Calculated properties

Compound	Case	Functional	Remark	Result
O diffusion in bulk bcc Ta	-	r²SCAN	this method missed its lab check	E_mig (interstitial O) 1.07 eV
O diffusion along the coincidence interface of Ru(0001) with Si-terminated 3C-SiC(111)	4:3 heterointerface supercell, azimuthal angle 30°, misfit strain of 1.4% and 1.4% accommodated in SiC	GGA-PBEsol	the same calculation in r2SCAN missed its lab check; an idealized interface	Em(O_i) along [2-1-10] 1.42 eV; Em(O_i) along [01-10] 1.42 eV